At the PBE level, the (110) surface of Rb2NiF6 (space group Fm-3m) (8.9 Å film) shows an electron affinity χ of 6.3 eV.